cubic diamond (C), palladium on a lattice site (Pd_C), charge +2, atom: C with 3 C at 1.50 Å and 1 Pd at 1.85 Å, 1.9 Å from the defect; PBEsol ΔSCF on r2SCAN geometries (remark: such values missed their lab check; one k-point can split like atoms by about 0.3 eV); ΔEB(C 1s) relative to the perfect crystal 1.49 eV
silver at the coincidence-lattice interface of molybdenum (110) with the nitrogen-terminated (111) face of TiN, 0.98 nm² of interface per solute atom, surface cell ratio 14:13, relative rotation 0.8°, residual TiN strain 0.2% / -2.7%; DFT-PBEsol (remark: the same calculation in r2SCAN missed its lab check; an idealized interface, with no sites tried inside the TiN; the fracture surfaces are metastable); Rice-Wang change in cleavage work per impurity atom (negative when embrittling), impurity left on the TiN side of the cleaved interface -1.09 eV
amorphous InGaZnO4, reaction Ga-O + HBr → Ga-Br + H-O of one molecule with one Ga-O bond, at one 1.91 Å bond picked for a low product, with the attacked Ga bonded to 5 O, and the leaving O to 3 Ga at angles of 125° and 131° to the bond; r2SCAN+rVV10 (remark: this method missed its lab check on reaction energies; a learned potential made the glass; other bonds change too; the search is unsure in glasses with a metal; the molecule falls apart with no barrier; includes a lasting rearrangement of the glass); ΔGr (T = 25 °C, pi = 1 bar for every gas) -0.38 eV; ΔGr (T = 400 °C, pi = 1 bar for every gas) 0.19 eV; ΔGr (T = 900 °C, pi = 1 bar for every gas) 0.94 eV
a-InGaZnO (In:Ga:Zn = 1:4:1), H atom (of a hydroxyl; nearest O at 0.974 and 2.60 Å; its O has Ga at 2.08 Å (which has 5 O), Ga at 2.12 Å (5 O), In at 2.28 Å (3 O)) at interstitial H (charge -1; as a hydroxyl; nearest metals Ga at 2.4 Å, Ga at 2.5 Å, In at 2.5 Å, Ga at 3.3 Å and Ga at 3.5 Å); DFT-r2SCAN (remark: such values missed their lab check, which had only other elements; a learned potential made the glass; the structure isn't a minimum in HSE06; metals trap two of the electrons, and in HSE06 such forms are almost never as stable as charge +1; includes a lasting rearrangement of the glass); ²H NMR quadrupolar coupling parameter C_Q 0.280 MHz; asymmetry parameter of the nuclear quadrupole interaction 0.04
amorphous Al2O3 with 7.2 F per nm², etch step *AlF2 + *O + HF(g) + H2O(g) → *AlF2-F + *O-H + H2O(g), where F is shared with Al (HF splitting its H-F bond over AlF2 and O, with H2O as the proton's relay), at a site with one Al that starts bonded to F at 1.65, F at 1.72, O at 1.79 and O at 1.82 Å, 1.11 nm² cell; rev-vdW-DF2//r2SCAN+rVV10 (remark: not checked against measurements; a higher saddle may lie on the way; one patch of a glass that a learned potential made; one site of one small amorphous model; other bonds change too; the barrier may be largely the molecule's release from another site; the molecule first splits at other atoms; the saddle covers only a later part of the step; the surface is metastable, as it has a lower form); ΔE‡ relative to the adsorbed reactants 0.62 eV; relative TS energy (separated reactants = 0) -1.48 eV
aqueous conversion of [WO2(C3H3O4)2(OH)]⁻ (distorted octahedral, singlet, ligand bound by 3 carboxyl O, protonated at carboxyl O ×2) to [WO(C3H2O4)(C3H3O4)(OH)2]⁻ (octahedral, singlet, ligand bound by 3 carboxyl O, protonated at carboxyl O), balanced by liquid water; ligand, in any protonation state: malonate; PBE0-D3(BJ)/SMD//B3LYP-D4 with no outer waters (remark: not checked against measurements); ΔG° at 25 °C -6.6 kJ mol⁻¹
uncovered (110) face of tungsten, surface W atom (bonded to 10 W, and to 2 C of the adsorbate; level with the adsorbate-free surface's top heavy atom) beside intact adsorbed W(CO)6, at a coverage of 0.88/nm²; r2SCAN ΔSCF on r2SCAN+rVV10 geometries (remark: its lab check passed, but had no case like this; partly dissociated, with a bond stretched by over 18%; at best metastable, as a reacted form is lower); W 4f7/2 core-level binding energy (CLBE, Fermi-level reference, aligned to one measured peak) 31.06 eV; W 4f7/2 core-level shift with respect to the substrate line -0.33 eV; W 4f7/2 core-level shift excluding final-state screening, relative to the same line of the substrate -0.25 eV; relaxation contribution to the W 4f7/2 chemical shift with respect to the substrate peak -0.08 eV
reaction 11 HfCpCl3(g) + 1/2 Si2Cl6(g) → Hf2Si(s) + 9 HfCl4(g) + 55/2 C2H2(g); RPBE//rev-vdW-DF2 (remark: this method missed its lab check, putting depositions too far uphill); ΔE_rxn (electronic) 60.83 eV; reaction Gibbs energy at 200 °C with all gaseous species at partial pressures of 1 bar 38.26 eV; reaction Gibbs energy at 300 °C with all gaseous species at partial pressures of 1 bar 34.13 eV; reaction Gibbs energy at 400 °C with all gaseous species at partial pressures of 1 bar 29.98 eV
a-InGaZnO (In:Ga:Zn = 1:3:6), O atom (neighbours Ga at 1.83 Å (which has 4 O), Ga at 1.85 Å (4 O), Zn at 2.36 Å (5 O)), pristine structure from quench run 5, 1 eV line broadening, absolute energy scale set by the measured peak of ZnO; LAK with a full core hole on r2SCAN geometries (remark: such values missed their lab check; a learned potential made the glass); O K-edge onset energy (σ = 0.25 Mb) 531.86 eV; O K-edge XAS centroid (528–548 eV) 538.18 eV; O K-edge XANES peak energy (peak 1 of 3) 534.4 eV; O K-edge absorption peak energy (2nd of 3 peaks) 541.5 eV; O K-edge XAS peak energy E_peak (3rd of 3) 544.7 eV
gas-phase protolysis Mo((CH3)3CN)2(N(CH3)2)2 + CH3OH → Mo((CH3)3CN)2(N(CH3)2)(CH3O) + HN(CH3)2; PBE0-D3(BJ)//ωB97X-D3(BJ) (remark: the same calculation in ωB97M-V missed its lab check on activation energies); activation enthalpy ΔH‡ at 298 K for the singlet pathway from isolated reactants 0.6 kJ mol⁻¹
N-adsorbed Al(100) (θ = 3.1 N/nm², initially adsorbate-free surface), reaction NH3(g) → N(surface) + 3/2 H2(g), cell area 1.27 nm²; RPBE//r2SCAN+rVV10 (remark: r2SCAN+rVV10 missed its lab check; a rebuilt layer, which a real surface needn't reach); integral reaction energy at this coverage, averaged from zero coverage -0.26 eV
amorphous Ga-Zn oxide (Ga:Zn = 1:1), O atom (bonded to 1 Ga and 3 Zn; 2.58 Å from the defect) at interstitial H (charge -1; as a hydroxyl; nearest metals Zn at 2.4 Å, Zn at 2.5 Å, Ga at 2.6 Å, Ga at 2.8 Å and Zn at 3.0 Å); DFT-r2SCAN (remark: not checked against measurements; a learned potential made the glass; metals trap two of the electrons; includes a lasting rearrangement of the glass; without the cell's charged background, about 0.2 eV higher per unit of positive charge; with the core hole its sign may differ); initial-state chemical shift of the O 1s binding energy from its mean in the defect-free film -0.34 eV; O 1s binding energy shift without final-state effects, relative to the same atom in the absence of the defect -0.05 eV
tetragonal GeO₂, nitrogen-on-oxygen substitution paired with an aluminum-on-germanium substitution (N_O–Al_Ge), charge +1, spin 1/2, about C1 symmetry, nucleus: O with 3 Ge at 1.85 to 1.92 Å, 2.5 Å from the atom with the most spin; DFT-HSE06 (remark: this charge is never the stable one); oxygen-17 hyperfine interaction tensor eigenvalue closest to zero -1.67 MHz; intermediate-magnitude principal value of the ¹⁷O hyperfine tensor -2.00 MHz; principal component of A(¹⁷O) with the largest absolute value -11.5 MHz; core-polarization contribution to the ¹⁷O isotropic hyperfine coupling constant 2.06 MHz
otherwise clean AlN(101̄0), reaction N2H4(g) + H* → N2H3* + H2(g) (exchange with a surface group; the molecule's H atom bonds to the surface group's H atom, and the rest of the molecule stays on the surface) at a surface Al atom, simulation cell of area 1.23 nm²; HSE06-D3(BJ)//r2SCAN+rVV10 (remark: its k-points omit Γ, so the gap may be too wide); calculated E_LUMO − E_HOMO of the thin slab before the step (surface states counted) 4.07 eV; vacuum-aligned highest occupied eigenvalue of the initial slab -6.36 eV; E_LUMO − E_vac of the slab before reaction -2.29 eV; calculated energy gap of the reacted thin slab including surface states once any gaseous product has left 3.91 eV; vacuum-aligned highest occupied eigenvalue of the slab in the final state without any gas-phase product -5.74 eV; E_LUMO − E_vac of the slab after reaction, with any gaseous byproduct removed -1.83 eV
reaction ScCp2* → Sc(cyclo[CCHCHCHCH])(Cp)* + H* on Sc/Si-terminated ScSi(010) (axes c < a < b); harmonic transition-state theory on rev-vdW-DF2 (remark: this method missed its lab check on barriers); log10 of the forward rate coefficient in s⁻¹ at 200 °C 7.0; log10 of the forward rate coefficient in s⁻¹ at 300 °C 8.1; log10 of the forward rate coefficient in s⁻¹ at 400 °C 8.8; common logarithm of the rate constant of the back reaction in s⁻¹ per site, at 300 °C and unit coverages 4.5
zincblende GaP, vacant phosphorus site paired with a magnesium-on-gallium substitution (Vac_P–Mg_Ga), ground-state configuration in each charge state; DD-r2SCAN (remark: not checked against measurements); relaxation volume of the defect with charge -2, electron chemical potential at the VBM -14.3 Å3; relaxation volume in charge state -2 with the Fermi level at the conduction band minimum -8.6 Å3; (dE_f/dε_∥)_min over orientations, (001) biaxial strain, tension positive, q = -2, EF = E_VBM 19 meV/%; biaxial strain coefficient of the defect formation energy ((001) plane, tensile positive), highest value over all orientations, charge state -2, Fermi energy at the valence-band edge 241 meV/%; strain sensitivity of the defect formation energy under [110] uniaxial tensile stress, signed minimum over orientations (q = -2, Fermi level at VBM) -26 meV/%; maximum strain derivative of the defect formation energy over orientations, uniaxial tension along [110], charge state -2, Fermi level at the VBM 146 meV/%